Simulation summary

Calculations on a (001)-oriented surface of monoclinic aluminum niobate [C2/m] with DFT (r2SCAN) yield a surface energy of 0.89 J/m².
With DFT (r2SCAN), we obtain for the (131) surface of NbWB [Cmcm] a surface energy of 3.51 J/m².
With r²SCAN+rVV10, we obtain for a (012)-oriented surface of K2CuVSe4 [Fddd] a surface energy of 0.29 J/m².
Calculations on a (110)-oriented surface of Hf2ZrO6 [P4_2/mnm] with DFT (r2SCAN) yield a surface energy of 1.32 J/m².